{"formula": "vysotskite (PdS)", "sg": "P42/m", "case": "Mg substituting for Pd (site 2 of 3), 1 in 16", "xc": "optB88-vdW", "remark": "doubtful: it includes the strain energy of another functional's geometry", "substitution energy [eV]": -1.5}
{"formula": "AlSr", "case": "(11-20) surface slab, ~9 Å thick", "xc": "DFT-LDA", "E_vac − EF [eV]": 3.4}
{"formula": "YRuAl11", "sg": "P-1", "xc": "DFT (r2SCAN)", "unit cell dimension a [Å]": 5.175, "b-axis length [Å]": 6.821, "cell length c [Å]": 7.051}
{"formula": "trigonal CuLiNaF6", "sg": "P312", "case": "(11-20) face, 10.1-Å-thick slab", "xc": "DFT (r2SCAN)", "average nearest-neighbour interatomic distance [Å]": 1.878, "slab thickness between the outermost nuclei [Å]": 9.408, "minimum atomic pair distance r_min [Å]": 1.748}
{"formula": "rhombohedral In2Ti3", "sg": "R-3m", "xc": "TM", "magnetic moment per atom [μ_B/atom]": 0.3}
{"formula": "melilite-type ZnSr2Ge2OS6", "xc": "DFT (r2SCAN)", "unit cell dimension a [Å]": 9.449, "cell length c [Å]": 6.204, "measured": "a = 9.405 Å (tetragonal)"}
{"formula": "trigonal Cd6STe5", "sg": "P3m1", "case": "neutral cadmium vacancy (VCd) (site 4 of 6), 36-atom host supercell, chemical potentials taken from the elemental phases", "xc": "DFT (PBEsol)", "E_form [eV]": 2.3}
{"formula": "monoclinic PtSn2NbTe7Se", "sg": "Pm", "xc": "SCAN+rVV10", "mean density of states in a window of roughly ±0.4 eV centred on EF [states/eV per atom]": 0.477}
{"formula": "rhombohedral Cr2Nb2HfN5", "sg": "R3m", "case": "cobalt dopant on a chromium site (CoCr) (site 1 of 2), 1/8 substitution", "xc": "r²SCAN+rVV10", "highest spin moment of any atom [μ_B]": 2.522}
{"formula": "tetragonal ordered Hg0.5Zn0.5Se", "sg": "I-42d", "case": "(110) face, 4.2-Å-thick slab", "xc": "HLE16", "calculated Eg [eV]": 2.5}
{"formula": "Mg5Ga4Al4", "sg": "I4/m", "xc": "hybrid DFT (HSE06)", "calculated Eg [eV]": 0.0}
{"formula": "CrP2", "case": "(100) surface slab, ~7 Å thick", "xc": "BEEF-vdW", "E_vac − EF [eV]": 4.9}
{"formula": "monoclinic ordered PtSe1.5S0.5", "sg": "P2/m", "xc": "TM", "remark": "doubtful: it includes the strain energy of another functional's geometry", "formation energy per atom [eV per atom]": -0.4}
{"formula": "orthorhombic RhZnMgO4", "sg": "Imma", "case": "iridium dopant on a rhodium site (IrRh), 1/4 substitution", "xc": "DFT-LDA", "mean density of states in a window of roughly ±0.4 eV centred on EF [states/eV per atom]": 0.574, "DOS spin polarization near EF [%]": -1.38, "net spin magnetisation per cell [μ_B]": 0.714, "highest spin moment of any atom [μ_B]": 0.550}
{"formula": "monoclinic GaAlRu8TaZr5", "sg": "P2/m", "xc": "DFT (r2SCAN)", "mean density of states in a window of roughly ±0.4 eV centred on EF [states/eV per atom]": 0.261, "mixing energy relative to Zr5TaRu8Ga2 and Zr5TaRu8Al2 in the P2/m structure [meV per atom]": -0.306}
{"formula": "tetragonal ZrScSi", "sg": "P4/nmm", "case": "neutral zirconium vacancy (VZr), 24-atom host supercell, chemical potentials taken from the elemental phases", "xc": "DFT (r2SCAN)", "E_form [eV]": 1.8}